Computed values

At the WC level, In$_4$Co (I4/mmm) (remark: without LO-TO splitting) shows an ω$_{max}$(Γ) of 186 cm^-1. At the MACE-MPA-0 (machine-learned potential) level, RuPt (P4/mmm) (with the lattice vectors of FePt) (remark: without LO-TO splitting) shows an ω$_{max}$(Γ) of 203 cm^-1. According to PBEsol, CdSnPAs (R3m) (remark: without LO-TO splitting) has an ω$_{max}$(Γ) of 316 cm^-1. At the HSE06 level, Ti$_3$Se (Cmcm) (with the lattice vectors of Ti$_3$S) (remark: without LO-TO splitting) shows an ω$_{max}$(Γ) of 363 cm^-1. According to PBEsol, luzonite-type In$_{0.75}$Ga$_{0.25}$As (P$\bar{4}$3m) (remark: without LO-TO splitting) has an ω$_{max}$(Γ) of 228 cm^-1. According to rVV10, Sn$_2$SiS$_2$Se$_4$ (P3m1) (remark: without LO-TO splitting) has an ω$_{max}$(Γ) of 415 cm^-1. According to MACE-MPA-0 (machine-learned potential), ilmenite-type calcium metastannate (under uniaxial strain of -2% in the [11$\bar{2}$0] direction) (remark: without LO-TO splitting) has an ω$_{max}$(Γ) of 587 cm^-1. At the HSE06 level, Cu$_4$SnSb (R$\bar{3}$m) (remark: without LO-TO splitting) shows an ω$_{max}$(Γ) of 217 cm^-1. At the PBEsol level, NbAu4 (I4/m) (remark: without LO-TO splitting) shows an ω$_{max}$(Γ) of 166 cm^-1. According to PBEsol, Co$_3$Al (Fm$\bar{3}$m) (remark: without LO-TO splitting) has an ω$_{max}$(Γ) of 361 cm^-1. At the PET-OMat-S (machine-learned potential) level, CoPS (Pmn21) (+1% uniaxial strain along [100]) (remark: without LO-TO splitting) shows an ω$_{max}$(Γ) of 444 cm^-1. At the rev-vdW-DF2 level, VNb$_2$ (I4/mmm) (remark: without LO-TO splitting) shows an ω$_{max}$(Γ) of 205 cm^-1. At the PBEsol level, α-CdSO4 (Pmn21) (at 4 GPa) (remark: without LO-TO splitting) shows an ω$_{max}$(Γ) of 1136 cm^-1. At the r2SCAN level, cobalt monoboride (Pnma) ((010) biaxial strain, ε = -1.5%) (remark: without LO-TO splitting) shows an ω$_{max}$(Γ) of 709 cm^-1. According to r2SCAN, CaZrTeO$_6$ (P312) (remark: without LO-TO splitting) has an ω$_{max}$(Γ) of 686 cm^-1. According to PET-OMat-S (machine-learned potential), Mg$_3$Zn$_4$Te$_7$ (R3m) (remark: without LO-TO splitting) has an ω$_{max}$(Γ) of 280 cm^-1. At the PBEsol level, Ag$_2$PbBr$_4$ (C2/m) (under biaxial strain of +1.5% in the (010) plane, other dimensions fixed) (remark: without LO-TO splitting) shows an ω$_{max}$(Γ) of 160 cm^-1. At the PBEsol level, Ru2PtCuAl2 (C2) (remark: without LO-TO splitting) shows an ω$_{max}$(Γ) of 350 cm^-1. According to PBEsol, Al2NP (P3m1) (remark: without LO-TO splitting) has an ω$_{max}$(Γ) of 720 cm^-1. At the r²SCAN+D3(BJ) level, SrGaAlTe4 (P4/nbm) (remark: without LO-TO splitting) shows an ω$_{max}$(Γ) of 342 cm^-1. According to r2SCAN, YIn$_3$GaN$_5$ (R3m) (remark: without LO-TO splitting) has an ω$_{max}$(Γ) of 669 cm^-1. At the PET-MAD-S 1.6 (machine-learned potential) level, Au$_2$HgSnS$_3$Te (Cm) (remark: without LO-TO splitting) shows an ω$_{max}$(Γ) of 335 cm^-1. According to PET-OMat-S (machine-learned potential), Si3Ni2 (Immm) (on the lattice of Al3Ni2) (remark: without LO-TO splitting) has an ω$_{max}$(Γ) of 270 cm^-1. At the Stillinger-Weber (force field) level, Zn4STe3 (P3m1) (remark: without LO-TO splitting) shows an ω$_{max}$(Γ) of 403 cm^-1. At the r²SCAN+D3(BJ)-ATM level, CsClF$_6$ (R$\bar{3}$) (under biaxial strain of +1.6% in the (0001) plane, other dimensions fixed) (remark: without LO-TO splitting) shows an ω$_{max}$(Γ) of 579 cm^-1. At the PET-MAD-S 1.6 (machine-learned potential) level, Ni$_2$AuCd (P4/mmm) (under uniaxial strain of -0.5% in the [100] direction) (remark: without LO-TO splitting) shows an ω$_{max}$(Γ) of 225 cm^-1. According to PET-MAD-S 1.6 (machine-learned potential), Mo2Al (I4/mcm) (remark: without LO-TO splitting) has an ω$_{max}$(Γ) of 533 cm^-1. At the r2SCAN level, MgTiRuIr (F$\bar{4}$3m) (remark: without LO-TO splitting) shows an ω$_{max}$(Γ) of 346 cm^-1. According to MACE-MPA-0 (machine-learned potential), LiSrZnF$_6$ (P312) ((0001) biaxial strain, ε = +0.75%) (remark: without LO-TO splitting) has an ω$_{max}$(Γ) of 401 cm^-1. According to HSE06, CaIrCuZn (R3m) (remark: without LO-TO splitting) has an ω$_{max}$(Γ) of 236 cm^-1. At the PBEsol level, MgRhCuZn (Pmmm) (remark: without LO-TO splitting) shows an ω$_{max}$(Γ) of 327 cm^-1. At the PBEsol level, GaB2As3 (P3m1) (on the lattice of GaB2P3) (remark: without LO-TO splitting) shows an ω$_{max}$(Γ) of 756 cm^-1.